r2SCAN+SOC predicts that Zr2P in #129 has an average volume per atom of 18.6 Å^3/atom. r2SCAN gives Au5In in #187 an average volume per atom of 18.4 Å^3/atom.